clean Si(111)-2×2 with adatoms, band of the wag of SiH2 bonded to two Si (one mode per cell) at the reacting site after the step Si2H6(g) → Si2H5* + H* (at an adatom and the nearest rest atom (bare Si and bare Si)), lateral cell size 1.5 nm² by DFT-PBEsol (remark: the product may have lower forms) -> harmonic normal-mode frequency 645 1/cm
quartz (SiO2) in P3_221, trigonal, F–Sn complex (F_O–Sn_Si), charge +1, C1 symmetry, local vibrational mode: the only one, mainly a stretch of Si-F, in a phonon gap by HSE06 at r²SCAN's lattice (remark: its lab check passed, but had no case like this; may lie within the host's longitudinal optical band) -> mode frequency (harmonic) 918 1/cm